{"formula": "Ga2Al2P3As", "sg": "R3m", "xc": "PBEsol", "energy of formation [eV/atom]": -0.5}
{"formula": "RbNaTa2O6", "sg": "Fm-3m", "xc": "MACE-MPA-0+D3(BJ) (machine-learned potential)", "energy of formation [eV/atom]": -2.8}
{"formula": "Ta4ZnC2S", "sg": "P-6m2", "xc": "LDA", "volume [Å³/atom]": 13}
{"formula": "CaGeF6", "sg": "Fm-3m", "xc": "LDA", "remark": "doubtful", "hole mass (harmonic mean over directions) [m_e]": 4.482}
{"formula": "Cs3CuF6", "sg": "P-1", "case": "at 2 GPa", "xc": "HSE06", "lowest optical phonon at the zone centre (negative if imaginary) [cm⁻¹]": 31.85}
{"formula": "RhPdZnAl", "sg": "P4mm", "xc": "MS2", "density of states within about 0.2 eV of the Fermi level [states/eV per atom]": 0.285, "mean Fermi velocity [10⁵ m/s]": 6.093}
{"formula": "BaPdZn2", "sg": "R-3m", "case": "+1.2% equibiaxial strain in (0001)", "xc": "optB88-vdW", "remark": "without LO-TO splitting", "top optical phonon [cm-1]": 182}
{"formula": "Na2PtI6", "sg": "R-3", "case": "uniaxial strain ∥ [11-20]: -3%", "xc": "r2SCAN+D3(BJ)", "remark": "without LO-TO splitting", "top optical phonon [cm-1]": 179}